DFT results

wurtzite GaN co-doped with Ca (12.5% of cation sites) and Zr (12.5% of cation sites), stress-free, single Ga36Ca6Zr6N48 special quasirandom structure, lowest-barrier path found without constraints for polarization reversal in 48 formula units / DFT-LDA (remark: not checked against measurements) / polarization reversal barrier 73.9 meV per formula unit
AlN(0001), with OH on three in four of the top Al atoms and H2O on the rest, etch step *Al + *OH + HF(g) + HF(g) → *Al-F + HF(g) + H2O(g) (HF turning OH into H2O, with a second HF as the proton's relay), 1.00 nm² cell / r2SCAN+rVV10 (remark: other bonds change too; the polar slab has an unscreened field; the saddle covers only a later part of the step; the surface is metastable, as it has a lower form) / ΔZPE‡ (relative to the adsorbed state) 0.03 eV / zero-point correction to the barrier measured from the separated reactants 0.18 eV
m-ZrO2 (001) slab in vacuum (P21/c, 4 cation layers), per face and per 27 Å² cell: 2 O exchanged, each for 2 F / HSE06 on r2SCAN+rVV10 geometries (remark: not checked against measurements; the k-mesh can miss a band edge) / electron affinity (EA) based on the bulk conduction band edge, averaged over the top and bottom surfaces 4.96 eV
porous OSG (SiCOH) with CH3/Si = 2/3 (Si27C18O45H54 cell), reaction Si-CH3 + HCl → Si-Cl + CH4 of one molecule with one Si-CH3 bond, single site chosen for a low-energy product: bond length 1.84 Å, Si under attack with 3 O and 1 C neighbors, departing C with 3 H and 1 Si neighbors and angles to the bond of 110°, 111° and 111° / r2SCAN+rVV10 (remark: this method missed its lab check on reaction energies; the glass is a bond-switching model) / ΔrG at 25 °C and gas partial pressures of 1 bar each, with the by-product released as a gas -0.98 eV / ΔrG at 400 °C and gas partial pressures of 1 bar each, with the by-product released as a gas -0.94 eV / ΔrG at 900 °C and gas partial pressures of 1 bar each, with the by-product released as a gas -0.85 eV
diamond cubic Si (Fd-3m), Sn on Si's site next to interstitial Si, charge +1, spin 1/2, about Cs symmetry, nucleus: Si with 5 Si at 2.34 to 2.45 Å, 2.44 Å from the atom with the most spin / HSE06 hybrid DFT (remark: this charge is never the stable one; the isotropic part lacks core polarization) / eigenvalue of A(²⁹Si) closest to zero -42.9 MHz / middle principal silicon-29 HFC value by magnitude -44.6 MHz / largest-magnitude principal value of the ²⁹Si hyperfine tensor -52.9 MHz
reaction Mo(acac)* → Mo(CH3C(O)CC(CH3)O)* + H* on Mo(110), acac: acetylacetonate / rev-vdW-DF2 (remark: this method missed its lab check) / activation energy from the adsorbed reactant 0.57 eV
single H2O inserted into amorphous In-Ga-Zn oxide (1:3:2 cation ratio) as an intact molecule or an OH pair, at a site beside a void where it rests at charge 0 as two hydroxyls, with O bonded to Zn at 2.03 Å, Zn at 2.07 Å, In at 2.17 Å, and O bonded to Zn at 1.98 Å, Ga at 2.03 Å, Fermi level at the conduction band minimum, against water vapour / HSE06 (relaxed in HSE06) (remark: a learned potential made the glass; not checked against measurements, and a related check on crystals missed; without dispersion; one site in one model; includes a lasting rearrangement of the glass) / E^f (q = 0) -0.81 eV
beta-trisilicon tetranitride (P63/m), B(Si)–P(Si) pair, most stable geometry for each charge state / r2SCAN meta-GGA (remark: not checked against measurements) / V_rel (q = +1, EF = VBM) -9.8 Å3 / relaxation volume (charge state +1, electron reservoir at the CBM) -7.5 Å3
substoichiometric polar Pca2_1 HfO2 with uncompensated oxygen vacancies occupying 1.56% of the O sublattice, epitaxially matched to polar-phase (001) at -2% in-plane biaxial strain, oriented to minimize its own energy, Hf32O63 cell / r2SCAN+rVV10 (remark: not checked against measurements) / shortest pseudocubic lattice parameter 4.916 Å / pseudocubic lattice parameter bpc, with apc ≤ bpc ≤ cpc 5.125 Å / longest edge of the pseudocubic cell 5.245 Å
4H-carborundum, P(C), 1×10²⁰ cm⁻³ defects of charge +1 on quasi-cubic C sites of the 4H lattice, ignoring scattering by free carriers / PBEsol (partly with r2SCAN force constants) + T-matrix and Boltzmann transport (remark: the same calculation in r2SCAN missed its lab check on dopants that give free carriers; the defect's scattering is probably a little low) / defect contribution to the mean phonon scattering rate at 2 THz 0.072 ns⁻¹ / defect contribution to the mean phonon scattering rate at 3 THz 0.43 ns⁻¹ / defect contribution to the mean phonon scattering rate at 4 THz 1.9 ns⁻¹ / defect contribution to the mean phonon scattering rate at 6 THz 53 ns⁻¹ / defect contribution to the mean phonon scattering rate at 8 THz 110 ns⁻¹ / defect contribution to the mean phonon scattering rate at 12 THz 61 ns⁻¹
BN (F-43m), P on B's site, charge +2, no free-carrier scattering, 1e20 defects/cm³ / HSE06 (partly with r2SCAN force constants) + T-matrix and Boltzmann transport (remark: the same calculation in r2SCAN missed its lab check on dopants that give free carriers; the defect's scattering is probably a little low) / κ_lat at 300 K with the defect modeled as a pure force-constant perturbation 798 W/m·K
overall reaction 2 RuH2(PF3)4(g) + 9 SiH2Cl2(g) → Ru2Si3(s) + 6 SiHCl3(g) + 8 PF3(g) + 8 H2(g) / rev-vdW-DF2 (remark: this method missed its lab check, putting depositions too far uphill) / ΔEel for the reaction 0.45 eV / free energy of reaction, ΔGr, at 200 °C and a partial pressure of 1 bar for each gas -7.10 eV / free energy of reaction, ΔGr, at 300 °C and a partial pressure of 1 bar for each gas -8.50 eV / free energy of reaction, ΔGr, at 400 °C and a partial pressure of 1 bar for each gas -9.89 eV
m-Hf0.5Zr0.5O2 (100) slab in vacuum (P21/c, 6 cation layers), alternating Hf/Zr layers, coverage of 4 H2O per 27 Å² surface cell on each side / one-shot HSE06 on r2SCAN+rVV10 orbitals and geometries (remark: not checked against measurements; some molecules are loosely bound and turn easily; sensitive to the arrangement of H) / change in ionization potential relative to the bare film (from the bulk VBM, averaged over both surfaces) -0.11 eV
C2H6 adsorbed on Ru/Si-terminated CsCl-type RuSi(110) / r2SCAN+rVV10//rev-vdW-DF2 (remark: the same calculation in rev-vdW-DF2 missed its lab check) / energy of adsorption (negative = exothermic) -0.30 eV / formation energy referenced to gas-phase CH4 and H2 0.50 eV
theta-aluminium oxide (C2/m), F–vacancy pair moving on the O sublattice, path: the lowest for long-range travel along one line, charge +3 / r2SCAN meta-GGA (remark: the pair may not be bound; a rival form or path lies close; not checked against measurements) / ΔP_min, lowest principal value of the transition-state elastic dipole tensor less the orientational average of the ground-state one (P > 0 for expansion) -9.0 eV / intermediate principal value of the saddle-point elastic dipole tensor relative to the orientation-averaged ground state (positive = expansive) 6.7 eV / largest principal value of the saddle-point elastic dipole tensor relative to the orientationally averaged ground-state dipole tensor (positive for lattice expansion) 11.8 eV
gaseous SnClI, name: chloroiodotin / PBE0-D3(BJ)//ωB97X-D3(BJ) (remark: not checked against measurements) / IP_vert 9.27 eV / adiabatic ionisation potential (AIP) 9.12 eV / AEA 1.78 eV
LuNi2Si2 (I4/mmm), r2SCAN lattice parameters and atomic positions / PBEsol + Boltzmann transport with a constant mean free path (remark: the same calculation in r2SCAN missed its lab check) / apparent carrier density 1/(e·abs(⟨RH⟩)) at 295 K 38.6 ×10²² cm⁻³ / Hall mobility at 295 K divided by the mean free path in nm 0.167 cm²/Vs
gas-phase reaction Co(iPr-amd)2 → Co(iPr-amd) + iPr-amd, iPr-amd: N,N'-diisopropylacetamidinate / r2SCAN-D4//PBE0-D3(BJ) (remark: not checked against measurements) / ΔH_298K of reaction 396.6 kJ mol⁻¹
transition state of the gas-phase reaction MoH2Cp2 + cyclo[OSiH2OSiH2] → MoH(OSiH2OSiH3)Cp2, singlet path; second reactant: a molecular model of a siloxane ring of two Si; surface modeled: silica / ωB97X-D3(BJ) / modulus of the imaginary frequency ω‡ 316 cm⁻¹ / Mo···Si separation in the additional bonding contact between the reactants 3.50 Å / Mayer bond order of the additional Mo–Si bond between the two reactants 0.14 / total Hirshfeld charge of the reactant 1 fragment 0.54 e
the reaction CoCp(CO)2* + H* → Co(CO)2* + CpH* on Co/Si-terminated CoSi2(110) / RPBE//rev-vdW-DF2 (remark: this method puts whole depositions too far uphill) / reaction energy relative to isolated adsorbed species, without coadsorbate interactions -0.98 eV
gas-phase reaction Zn(NEt2)2 → Zn(NEt2) + NEt2 / ωB97M-V//PBE0-D3(BJ) (remark: not checked against measurements) / bond-breaking enthalpy at 298 K 305.0 kJ mol⁻¹ / Gibbs free energy of reaction at 298 K and 1 bar 245 kJ mol⁻¹ / Gibbs free energy of reaction at 500 K and 1 bar 202 kJ mol⁻¹ / Gibbs free energy of reaction at 700 K and 1 bar 159 kJ mol⁻¹
solution equilibrium [Sc(H2O)7]^3+ + H3SiO4^- <=> [Sc(H3SiO4)(H2O)5]^2+ + 2 H2O with water as the solvent, ligand, in any protonation state: silicate / ωB97M-V/C-PCM//B3LYP-D4 with no outer waters (remark: the same calculation in ωB97M-V/SMD missed its lab check) / common logarithm of the equilibrium binding constant at 25 °C 29.4
Pca2₁ ZrO2 with 6.25% Ti on the cation sites, (001) thin film under +3% epitaxial strain, equal biaxial, one Zr30Ti2O64 SQS supercell, single-domain, Cartesian 1 along the longest lattice vector of the polar cell, 3 along +P with fluorite as the zero of polarization / DFT-LDA (remark: not checked against measurements) / substrate-clamped piezoelectric constant d33,f in the out-of-plane direction -7.91 pm/V
the reaction CH3N* → CH2N* + H* on Si-terminated IrSi(011) (axes b < a < c) / rev-vdW-DF2 (remark: this method missed its lab check) / activation energy from the adsorbed reactant 0.45 eV